compound; space group; theory; Reuss bulk modulus at 300 K by a learned potential [GPa]
Rh2Te3; R-3c; PET-OMAD, Reuss's bound at 300 K (on a structure that the potential relaxed and DFT didn't); 97
Zr5PdBi3; P63/mcm; a learned potential, Reuss's bound at 300 K, on a structure that the potential relaxed and DFT didn't; 112.8
Zr2HgC; P63/mmc; a learned potential, Reuss's bound at 300 K, on a structure that the potential relaxed and DFT didn't; 129.2
SrCaTl6; P4/mmm; a learned potential, Reuss's bound at 300 K, on a structure that the potential relaxed and DFT didn't; 38.3
Sc3Mo2Sn3Si; P63/mcm; a learned potential, Reuss's bound at 300 K, on a structure that the potential relaxed and DFT didn't; 117.3
LaPd4Ge12; Im-3; a learned potential, Reuss's bound at 300 K, on a structure that the potential relaxed and DFT didn't; 104.7
AcOsPO; P4/nmm; PET-MAD, Reuss's bound at 300 K (on a structure that the potential relaxed and DFT didn't); 84
La2Ni3CuP4; P-4m2; a learned potential, Reuss's bound at 300 K, on a structure that the potential relaxed and DFT didn't; 126.1